{"compound": "OH/Si(111) (1 ML, atop)", "system": "Cl atom (in ClMoO2; bonded to Mo) of the adsorbed product of the step O-H* + MoO2Cl2 → O-MoO2Cl* + HCl, adsorption density 0.87 nm⁻²", "method": "PBEsol ΔSCF on r2SCAN+rVV10 geometries", "remark": "not checked against measurements; an idealized termination; the product may have lower forms; less sure, as electrons probably drifted into a level that the hole pulls down", "Cl 2p3/2 binding energy shift relative to Cl bonded to Mo in gas-phase MoO2Cl2 [eV]": -2.49}
{"compound": "a-InGaZnO4", "system": "O atom (bonded to 2 In, 1 Ga and 1 Zn; 3.12 Å from the defect) at an O vacancy holding two H (charge +2; as one H on metal and a hydroxyl; the missing O was bonded to 1 Ga and 3 Zn; nearest metals Zn at 1.8 Å, Zn at 1.9 Å, Zn at 2.7 Å, Ga at 3.1 Å and In at 3.4 Å)", "method": "HSE06 on r2SCAN geometries", "remark": "such values missed their lab check; a learned potential made the glass", "C_Q(¹⁷O) [MHz]": -3.06}